Simulation summary

- TiN (100), bare, SiH2I2 adsorbed on a full inhibitor layer of aniline (bound by aniline → C6H6N* + ½ H2; 4.5 per nm²), less one molecule per cell,, supercell area of 1.78 nm²: r²SCAN+rVV10 shortest distance from the molecule's I to the surface's Ti 3.09 Å, height of the precursor's Si above the undisturbed layer's top heavy atom -2.4 Å, net Bader charge of the adsorbed molecule 0.03 e